DFT results

Within DFT-LDA, a sheet of C (two layers, parallel, C over C) (remark: doubtful) is found to have an electron work function of 4.45 eV.
An isolated sheet of InGaSSe (two layers, parallel, Se over In) was studied in PBE+rVV10L, where its calculated Eg (direct) equals 1.286 eV.
Within r²SCAN+D3(BJ), a sheet of SnSSe (two layers, parallel, Se over Se) (remark: doubtful) is found to have an electron affinity (EA) of 5.55 eV.
An isolated sheet of Ga2SeS was studied in PBE+D3(BJ), where its a equals 3.679 Å, its mean nearest-neighbour (NN) spacing equals 2.410 Å and its vertical distance between the top and bottom atoms equals 4.727 Å.
Within DFT (PBE), TaWCN in P3m1, no. 156 (1 + 1 superlattice) is found to have a mean density of states in a window of roughly ±0.4 eV centred on EF of 0.264 states/eV per atom.
Within WC, Pb4C2SiGe in Pm (2 + 2 superlattice) is found to have a mean density of states in a window of roughly ±0.4 eV centred on EF of 0.247 states/eV per atom.
An isolated sheet of InGaSe2 (two layers, turned 180°, Se over Se) was studied in DFT-LDA (remark: doubtful), where its electron affinity (EA) equals 5.03 eV.
Al3PAs2 in Imm2, no. 44 was studied in DFT (PBEsol) (remark: doubtful), where its effective mass of electrons equals 0.31 m₀.
A sheet of Sb2SeTe2 was studied in DFT (PBEsol) (remark: doubtful), where its electron affinity (EA) equals 4.14 eV.
GaAlNAs in P3m1, no. 156 was studied in WC, where its mean density of states in a window of roughly ±0.4 eV centred on EF equals 0.148 states/eV per atom.
A sheet of MoTe2 (two layers, parallel, Te over Te) was studied in vdW-DF-cx, where its calculated energy band gap equals 1.10 eV.
Within DFT (PBE), Sn2Si3Ge3 in P2_1, no. 4 (2 + 2 superlattice) is found to have an average volume per atom of 25.2 Å³ per atom.